Simulation summary

crystal; space group; functional; remark; relative total energy (P63mc phase taken as zero) [meV per atom]
ScAgNiGa; P-3m1; TM; doubtful: it includes the strain energy of another functional's geometry; 8.67
sphalerite (ZnS); -; DFT (LDA); doubtful: it includes the strain energy of another functional's geometry; -3.67